According to MACE-MPA-0 (machine-learned potential), Cu2HgGeSe2Te2 (C2) has a lowest optical phonon at the zone centre (negative if imaginary) of 34.61 cm⁻¹.

According to SevenNet-l3i5 (machine-learned potential), intermetallic Ni$_{3}$Ag (Pmm2) has a volume of 12.7 Å³ per atom.

At the DFT-PBEsol level, SrAu2P2 (I4/mmm) (on the lattice of SrNi2P2) shows a density of states within about 0.2 eV of the Fermi level of 0.374 states/eV per atom.

At the vdW-DF2 level, TiCl$_{2}$ (titanium chloride) (Fmm2) shows a theoretical smallest direct gap of 0.823 eV.

At the WC level, Ag$_{2}$CdSiS$_{3}$Te (Cm) (+1.6% biaxial strain in the (001) plane) shows a theoretical band gap of 0.37 eV.

According to PET-MAD-S 1.6 (machine-learned potential), intermetallic HgCu$_{5}$ (P4/mmm) has a formation energy of 0.10 eV per atom.

At the WC level, In$_{3}$Al$_{2}$N$_{4}$As (Imm2) (+1.6% biaxial strain in the (001) plane) shows a density of states within about 0.2 eV of the Fermi level of 0.085 states/eV per atom.

According to DFT-r2SCAN, intermetallic Pt$_{2}$Cu$_{2}$Zn (R-3m) has an elastic constant C33 of 284.6 GPa, an elastic constant C44 of 43.07 GPa, a Poisson's ratio (Hill average) of 0.345, a longitudinal speed of sound in a polycrystal of 4.428 km/s, a transverse speed of sound in a polycrystal of 2.153 km/s and an elastic Debye temperature of 301.7 K.

According to GAM, Sn3Ge (I-42d) has a formation energy of 0.23 eV per atom.

At the MS-PBEl level, In$_{2}$BiS$_{4}$ (indium bismuth sulfide) (Imma) (remark: doubtful: the average over energy may be far from the value at the Fermi level itself, and can even change the other way) shows a density of states within about 0.4 eV of the Fermi level of 0.253 states/eV per atom.

According to MACE-MPA-0 (machine-learned potential), Zr2PdAuGa4 (Amm2) (remark: without LO-TO splitting) has a highest zone-center phonon of 223 cm⁻¹.

According to DFT-PBEsol, Zr$_{6}$SiP$_{2}$ (P-62m) has a volume of 18.5 Å³ per atom.

According to EAM (force field), intermetallic AgCu$_{2}$Al (Pm) has a volume of 14.7 Å³ per atom.

At the MACE-MPA-0 (machine-learned potential) level, Y8CoAg2 (C2/m) (+0.75% uniaxial strain along [001]) shows a volume of 26.7 Å³ per atom.

According to SevenNet-l3i5 (machine-learned potential), intermetallic TiGa$_{7}$ (Fm-3m) has a volume of 17.2 Å³ per atom.

At the PET-MAD-S 1.6 (machine-learned potential) level, intermetallic In$_{4}$AgAl$_{3}$ (P4/mmm) shows a shear modulus (Hill average) of 7.62 GPa, a Young's modulus (Hill average) of 21.86 GPa, an elastic constant C11 of 68.93 GPa, an elastic constant C12 of 54.57 GPa, an elastic constant C13 of 46.59 GPa and an elastic constant C33 of 73.94 GPa.

According to DFT-HSE06, Tl5Sn3 (P4/mmm) (remark: doubtful: it relaxed to a cell whose proportions differ from the given one's by over 8%) has a bulk modulus of 30 GPa.

According to PBEsol+DMFT, Mn$_{2}$FeSi (manganese iron silicide) (F-43m) has a largest lasting moment of a d shell in the paramagnet of 2.337 μB and a largest instantaneous moment of a d shell of 2.771 μB.

According to WC, tetragonal AgGaS$_{2}$ (+3% uniaxial strain along [100]) has an energy relative to the unstrained cell of 2.412 meV/atom and a uniaxial stress, positive in tension of 1.218 GPa.

At the SG4 level, CaSnTeO$_{6}$ (P312) (+3% uniaxial strain along [1-100]) shows an electron effective mass of 0.41 electron masses.

According to B3PW91, Sb$_{2}$STe$_{2}$ (P2/m) (-1% uniaxial strain along [010]) has a theoretical smallest direct gap of 1.069 eV and a median energy of the optical transitions of 2.626 eV.

According to DFT-r2SCAN, Sb$_{3}$Cl$_{14}$Br (I4/m) has an electron effective mass of 0.35 electron masses.

At the DFT-r2SCAN level, Hg$_{2}$SnSiP$_{4}$ (Aem2) shows a density of 5.968 g/cm³, a mean distance to the nearest neighbour of 2.347 Å, a lattice constant a of 8.176 Å, a lattice constant b of 8.167 Å and a lattice constant c of 11.20 Å.

At the DFT-HSE06 level, Ba$_{4}$SbAsBr$_{2}$ (I-4m2) (on the lattice of Sr4SbAsBr2) shows a theoretical smallest direct gap of 0.715 eV.

According to MACE-MPA-0+D3(BJ) (machine-learned potential), InAlO$_{3}$ (indium aluminum oxide) (R3c) has a bulk modulus of 173 GPa.

According to r2SCAN+SOC, Co$_{2}$Si (cobalt silicide) (Fm-3m) has a magnetic moment of 0.31 μB per atom.

According to HISS, HgCd$_{3}$Se$_{3}$Te (P3m1) has a theoretical smallest direct gap of 0.763 eV.

At the DFT (LDA) level, intermetallic TiNi$_{2}$Ga (P4/mmm) (+1.6% biaxial strain in the (001) plane) shows a density of states within about 0.2 eV of the Fermi level of 0.856 states/eV per atom and a mean Fermi velocity of 2.318 10⁵ m/s.

At the DFT-HSE06 level, CdTiN$_{2}$ (cadmium titanium nitride) (P3m1) shows an electron effective mass of 0.32 electron masses.

According to DFT-PBEsol, FeSi-type RuSi (remark: doubtful: the gap is so narrow that the bands may be inverted) has a hole mass (harmonic mean over directions) of 1.376 m_e.

According to DFT-PBEsol, Rb$_{2}$Sn$_{2}$AsBi (P3m1) has a formation energy of -0.30 eV per atom.

At the PBEsol+DMFT level, intermetallic Ni$_{7}$Ag$_{4}$ (C2/m) shows a largest lasting moment of a d shell in the paramagnet of 0.459 μB, a largest instantaneous moment of a d shell of 1.034 μB and a mass enhancement of the quasiparticles of 2.908.